- CHCHCC(ads) → C2H2(ads) + C2(ads) on Mo(111): optB88-vdW//rev-vdW-DF2 (remark: the same calculation in rev-vdW-DF2 missed its lab check) activation barrier from the adsorbed reactant 0.57 eV
- the reaction CH3CH2I* → CH2CH2I* + H* on Rh(111): r2SCAN+rVV10//rev-vdW-DF2 (remark: the same calculation in rev-vdW-DF2 missed its lab check; the slab's lower magnetic state isn't used; a reactant or product has no intact minimum; further bonds break past the saddle) activation barrier from the adsorbed reactant 0.21 eV, energy of the transition state relative to the gas-phase reactant -1.36 eV